Computed values

We ran r2SCAN+rVV10 on rev-vdW-DF2 geometries on an ordered monolayer of the amine C8H19N (R-NH2 → RNH2*, R = octyl) on bare Au(111) (3.92 molecules per nm², 2 per cell) (remark: not checked against measurements; without the herringbone reconstruction) and found that its work function of the uncoated surface is 5.30 eV.
We ran r²SCAN on the point defect Co_C in Si₂CN₄ [Aea2, orthorhombic] (remark: this charge state isn't settled) and found that its distance from the Co atom to its nearest neighbour, N (charge +1) is 1.65 Å, its displacement of the Co atom from the lattice site (charge +1) is 1.01 Å, its distance from the Co atom to its nearest neighbour, N (charge -1) is 1.67 Å and its displacement of the Co atom from the lattice site (charge -1) is 0.73 Å.